| crystal | symmetry | system | method | remark | result | observed |
|---|---|---|---|---|---|---|
| BaCl2 | Pnma | -2.25% biaxial strain in the (100) plane, other dimensions held | rSCAN | - | me* 0.63 m_0 | - |
| rhombohedral Zn7S4Se3 | R3m | +0.75% biaxial strain in the (0001) plane | PBEsol | - | strain along the (0001) plane normal -0.454 % | - |
| hexagonal NbWSe4 | P-6m2 | - | PBE+D3(BJ) | - | formation energy -0.7 eV per atom | - |
| hexagonal GaInY2O6 | P-6m2 | at 16 GPa | GW (G₀W₀@PBE) | - | theoretical Eg 4.4 eV | - |
| InAlSb2 | R3m | -3% uniaxial strain along [0001], other dimensions held | r2SCAN | - | theoretical smallest valence-to-conduction band gap at the same k-point 0.933 eV | - |
| Sc2InN3 | Immm | - | PET-OMAD-S (machine-learned potential) | without LO-TO splitting | top zone-centre optical mode 543 cm-1 | - |
| Mg6ZnO7 | R-3m | - | PBE | doubtful: it includes the strain energy of another functional's geometry | formation energy -2.5 eV per atom | - |
| monoclinic Sn4Se5Te3 | Cm | - | optB88-vdW | - | formation energy -0.1 eV per atom | - |
| tin monoxide | - | free-standing 2D crystal, on the lattice of PbO | PBE | - | ionization energy 5.3 eV | - |
| tetrataenite (FeNi) | - | +1.5% biaxial strain in the (001) plane, other dimensions held | EAM (force field) | - | E_strain 4.467 meV per atom; half-trace of the in-plane stress tensor (compression negative) 4.093 GPa | - |
| Ti4HfCN4 | R3m | -2% uniaxial strain along [11-20] | PET-MAD-S 1.6 (machine-learned potential) | - | atomic volume 10 A^3/atom | - |
| monoclinic Nb4AsP3 | C2 | +4.5% shear strain between [001] and [010] | SevenNet-0 (machine-learned potential) | - | E_strain 6.161 meV per atom; tangential stress 2.638 GPa | - |
| rhombohedral Ru8HfSc3 | R3m | - | LDA | - | atomic volume 15 A^3/atom | - |
| rhombohedral CuNi2Co | R3m | +2.4% uniaxial strain along [11-20] | PET-OMat-S (machine-learned potential) | - | E_strain 3.909 meV per atom; σ (uniaxial, tension positive) 4.566 GPa | - |
| rhombohedral HgMnTe2 | R3m | - | PBE | not the ground state | net spin moment 1.2 μ_B/atom | - |
| trigonal GaIn5Sb6 | P3m1 | - | r2SCAN+D3(BJ) | doubtful: it includes the strain energy of another functional's geometry | formation energy -0.2 eV per atom | - |
| tetragonal Ru2LaNaO6 | I-42m | - | PBE | - | atomic volume 12 A^3/atom | - |
| InGaP2 | Pmmn | - | PBEsol | - | D(E) averaged from about 0.2 eV below to about 0.2 eV above EF 0.475 states/eV per atom | - |
| Ga2AlN3 | Cc | -1% biaxial strain in the (001) plane | PBE | - | cell length a 5.455 Å; b-axis length 9.447 Å; c-axis lattice parameter 5.524 Å; volumetric mass density 5.151 g cm⁻³; mean nearest-neighbor separation 1.911 Å; distance from aluminum to the closest atom in its first coordination shell 1.887 Å | - |
| c-boron phosphide | - | - | PBEsol | - | hole effective mass (harmonic mean over directions) 0.277 m_0 | - |
| rhombohedral CoLiOSe | R3m | at 3 GPa | r2SCAN | - | theoretical smallest valence-to-conduction band gap at the same k-point 1.286 eV | - |
| Sn4ZrHfS12 | - | free-standing 2D crystal, +2% uniaxial strain along a shortest lattice vector | PBE | - | electron affinity χ 5.6 eV | - |
| BaSr2Ti3O9 | P-3m1 | - | r2SCAN | - | me* 0.62 m_0 | - |
| tetragonal AlFeLa2O6 | I4/m | -1.5% biaxial strain in the (110) plane | PBE | doubtful: the cells may be in different spin or electronic states, so their differences needn't come from the stated change | D(E) averaged from about 0.2 eV below to about 0.2 eV above EF 0.513 states/eV per atom; spin polarisation in the vicinity of the Fermi level -100 %; largest local spin magnetic moment μ_spin 0.881 μB; E_strain -24.04 meV per atom; half-trace of the in-plane stress tensor (compression negative) -2.683 GPa | - |
| trigonal lithium hexafluorozirconate | - | -0.5% biaxial strain in the (0001) plane | SCAN | doubtful | hole effective mass (harmonic mean over directions) 4.126 m_0 | - |
| orthorhombic CoMnP | Pnma | - | PBEsol | - | net spin moment 1.0 μ_B/atom | saturation moment per atom 1 μB (approximate) |
| tetragonal Al4NiRu | I4/mmm | -1.5% biaxial strain in the (001) plane, other dimensions held | PBE | - | theoretical Eg 0.0 eV | - |
| rhombohedral ZnPb3S4 | R-3m | at 6 GPa | PBE+D3(BJ) | - | atomic volume 22 A^3/atom | - |
| SrCdHf2O6 | Fm-3m | - | PBEsol | - | bulk modulus B0 178 GPa | - |
| tetragonal TiZrSr2O6 | P4mm | at 4 GPa | PBEsol | - | me* 0.60 m_0 | - |
| monoclinic Ti3HfSi3Ge | Pm | - | r2SCAN | - | volumetric mass density 6.362 g cm⁻³; mean nearest-neighbor separation 2.524 Å; cell length a 5.084 Å; b-axis length 3.689 Å; c-axis lattice parameter 6.665 Å; β angle of the conventional unit cell 90.47 degrees | - |
| rhombohedral Ga7Fe2ErCa2 | R-3m | - | PBE | - | formation energy -0.3 eV per atom | - |